## In2Ga3AlSb2As4 (Cm)
GGA-PBEsol results
E_mix (ref. In2Ga3AlAs6 and In2Ga3AlSb6, both Cm): 12.66 meV atom⁻¹

## In2Ga3AlSb3As3 (Cm)
r2SCAN+rVV10 results
remark: doubtful: it includes the strain energy of another functional's geometry
E_mix (ref. In2Ga3AlAs6 and In2Ga3AlSb6, both Cm): 24.33 meV atom⁻¹